Formula	Case	Method	Remark	Log10 of the net rate per site in s⁻¹, ignoring competing reactions (150 °C)	Log10 of the net rate per site in s⁻¹, ignoring competing reactions (250 °C)	Log10 of the net rate per site in s⁻¹, ignoring competing reactions (350 °C)
OH-covered m-HfO₂(-111) (terminal hydroxyls: 2.3 nm⁻², bridging hydroxyls: 2.3 nm⁻²)	reaction O-H* + HfCl4 → O-HfCl3* + HCl at a full inhibitor layer of (dimethylamino)trimethylsilane (bound by SiMe3(NMe2) + H* → SiC3H9* + C2H7N; 3.1 per nm²), 1.31 nm² cell, gas at 10 Pa	transition-state theory on HSE06-D3(BJ)//r²SCAN+rVV10	not checked against measurements; a higher saddle may lie on the way; an unconfirmed saddle; other bonds change too; with estimated vibrations	-30.0	-24.5	-20.8